Compound	System	Functional	Remark	Result
SiH4 adsorbed on Pt(111), with a quarter layer of O in fcc hollows (2×2)	coverage 0.94 per nm², intact	vdW-DF2	not checked against measurements; at best metastable, as a reacted form is lower in r2SCAN+rVV10	adsorption energy (negative if bound) -0.35 eV
MoF6 adsorbed on Si0.5Ge0.5(100)-(2×1), with one Cl on each dimer atom	coverage 0.82 per nm², intact	r2SCAN+rVV10 in VASP	not checked against measurements; the gap nearly closes, so it's sensitive to the cell and method; one random arrangement of the alloy	adsorption energy (negative if bound) -0.30 eV
SiH(NMe2)3 adsorbed on α-cristobalite SiO2(101) with 4.9 single silanols per nm²	coverage 0.61 per nm², intact	rev-vdW-DF2//r2SCAN+rVV10	the same calculation in r2SCAN+rVV10 missed its lab check	adsorption energy (negative if bound) -0.86 eV
MoF5 adsorbed on Mo(321)	-	RPBE//rev-vdW-DF2	the same calculation in rev-vdW-DF2 missed its lab check; some starts fell apart, so it may be short-lived	adsorption energy (negative if bound) -3.26 eV; formation energy (against Mo(s), HF(g) and H2(g)) -3.92 eV
BH$_3$ on Si(100)-(2×1) with each dimer atom capped by a single Cl	coverage 0.85 per nm², intact	r2SCAN+rVV10	not checked against measurements; counts from the monomer, though the vapour can be largely dimers; at best metastable, as a reacted form is lower in r2SCAN+rVV10	adsorption energy (negative if bound) -0.34 eV
SiClI$_3$ adsorbed on the Co/Si-terminated CoSi(100) surface	-	optB88-vdW//rev-vdW-DF2	the same calculation in rev-vdW-DF2 missed its lab check; an adsorbate has partly split	adsorption energy (negative if bound) -2.93 eV; formation energy (against HCl(g), SiH4(g), HI(g) and H2(g)) -5.76 eV
SiH$_2$Cl$_2$ on GaN(0001), top Ga atoms three-quarters OH-terminated and one-quarter H$_2$O-terminated	coverage 0.95 per nm², intact	ωB97M-V//r2SCAN+rVV10	not checked against measurements; the slab has an unscreened polarization field; the surface is metastable, as it has a lower form; at best metastable, as a reacted form is lower in r2SCAN+rVV10; a bond of the surface opens	adsorption energy (negative if bound) -0.62 eV
HCl/H:4H-SiC(000$\bar{1}$), with each top-layer C bonded to a single H	coverage 1.02 per nm², intact	ωB97M-V//r2SCAN+rVV10	not checked against measurements	adsorption energy (negative if bound) -0.18 eV
GeH4 adsorbed on fluorinated wurtzite ZnO(10-10), with 11.9 F per nm²	coverage 0.75 per nm², intact	HSE06-D3//r2SCAN+rVV10	not checked against measurements; the surface is metastable, as it has a lower form	adsorption energy (negative if bound) -0.35 eV
CHF$_3$ adsorbed on single-layer WSe$_2$ without a substrate	coverage 0.66 per nm², intact	ωB97M-V//r2SCAN+rVV10	not checked against measurements	adsorption energy (negative if bound) -0.20 eV
AlH(CH$_3$)I adsorbed on the Al/Sc-terminated Al$_3$Sc(111) surface	-	r2SCAN+rVV10//rev-vdW-DF2	the same calculation in rev-vdW-DF2 missed its lab check; some starts fell apart, so it may be short-lived	adsorption energy (negative if bound) -2.07 eV; formation energy (against Al(s), CH4(g), HI(g) and H2(g)) -1.90 eV
HF on the Mo/Si-terminated (110) surface of tetragonal MoSi$_2$	-	optB88-vdW//rev-vdW-DF2	the same calculation in rev-vdW-DF2 missed its lab check	adsorption energy (negative if bound) -0.37 eV
W(CO)6 adsorbed on amorphous InGaZnO4 with 6.9 OH per nm²	coverage 0.86 per nm², intact	ωB97M-V//r2SCAN+rVV10	not checked against measurements; one small patch, and a learned potential made the glass; the surface is metastable, as it has a lower form	adsorption energy (negative if bound) -0.75 eV
adsorbed Cl$_2$ on the hydroxylated ($\bar{1}$11) surface of monoclinic ZrO$_2$, with 4.5 bridging OH groups per nm²	coverage 0.75 per nm², intact	ωB97M-V//r2SCAN+rVV10	not checked against measurements; at best metastable, as a reacted form is lower in r2SCAN+rVV10; a bond of the surface opens	adsorption energy (negative if bound) -0.47 eV
cyclo[CH$_2$CH$_2$CH$_2$CH$_2$CH$_2$CH$_2$CHCH] adsorbate on the Si-terminated PtSi(011) facet (axes b < a < c)	-	RPBE//rev-vdW-DF2	the same calculation in rev-vdW-DF2 missed its lab check	adsorption energy (negative if bound) -0.93 eV; formation energy (against CH4(g) and H2(g)) 7.14 eV
BF$_3$ adsorbed on hydroxylated rutile SnO$_2$(110), with 4.7 terminal OH and 4.7 bridging OH per nm²	coverage 0.78 per nm², intact	ωB97M-V//r2SCAN+rVV10	not checked against measurements; depends on the slab's thickness; a bond of the surface opens	adsorption energy (negative if bound) -1.34 eV
bis(1-dimethylamino-2-methyl-2-propoxo)tin adsorbed on bare Cu(111)	coverage 0.67 per nm², intact	r2SCAN+rVV10	this method missed its lab check; partly dissociated, with a bond stretched by over 18%	adsorption energy (negative if bound) -2.26 eV
TaCl5 adsorbed on β-Si3N4(0001) with 6.0 F and 6.0 NH per nm²	coverage 0.67 per nm², intact	r2SCAN+rVV10	not checked against measurements	adsorption energy (negative if bound) -0.76 eV
EtSH adsorbed on aminated monoclinic HfO2(001), with 3.8 bridging NH2 and 3.8 bridging OH per nm²	coverage 0.95 per nm², intact	RPBE-D3//r2SCAN+rVV10	not checked against measurements; the surface is metastable, as it has a lower form	adsorption energy (negative if bound) -0.55 eV
HfCl4 adsorbed on amorphous Si2N2O with 1.7 NH2, 3.4 OH and 3.4 NH per nm²	coverage 0.85 per nm², intact	HSE06-D3//r2SCAN+rVV10	not checked against measurements; one small patch, and a learned potential made the glass; the surface is metastable, as it has a lower form	adsorption energy (negative if bound) -1.91 eV
HfCl$_4$ on the bare niobium (110) surface	coverage 0.81 per nm², intact	rev-vdW-DF2	the same calculation in r2SCAN+rVV10 missed its lab check; partly dissociated, with a bond stretched by over 18%; at best metastable, as a reacted form is lower in r2SCAN+rVV10	adsorption energy (negative if bound) -2.93 eV
WCl$_6$ adsorbed on TiN(111) with a full monolayer of NH at the next N lattice sites	coverage 1.08 per nm², intact	vdW-DF2	not checked against measurements; an idealized termination	adsorption energy (negative if bound) -1.85 eV
SiH$_2$Br$_2$ adsorbed on the Si-terminated HfSi(210) surface (b < c < a)	-	r2SCAN+rVV10//rev-vdW-DF2	the same calculation in rev-vdW-DF2 missed its lab check; some starts fell apart, so it may be short-lived	adsorption energy (negative if bound) -2.06 eV; formation energy (against HBr(g), SiH4(g) and H2(g)) -3.66 eV
SiH$_4$ on clean Ge(111)-(2×2) with adatoms and rest atoms	coverage 0.60 per nm², intact	HSE06-D3//r2SCAN+rVV10	the same calculation in r2SCAN+rVV10 missed its lab check	adsorption energy (negative if bound) -0.37 eV